clean Pt(111), surface Pt atom (bonded to 9 Pt, and to C of the adsorbate; 0.1 Å above the adsorbate-free surface's top heavy atom; one of 3 alike) beside the adsorbed product of the step Ru(dmbd)(CO)3 → Ru(dmbd)(CO)2* + CO* (dmbd = 2,3-dimethylbutadiene), adsorbed at a surface density of 0.94 × 10¹⁴ per cm²
functional: PBEsol ΔSCF on r2SCAN+rVV10 geometries
remark: its lab check passed, but had no case like this; the program warned about the relaxation's electronic state; the product may have lower forms
Pt 4f7/2 core-level binding energy (CLBE, Fermi-level reference, aligned to one measured peak): 71.16 eV
XPS chemical shift of Pt 4f7/2 from the substrate component: 0.10 eV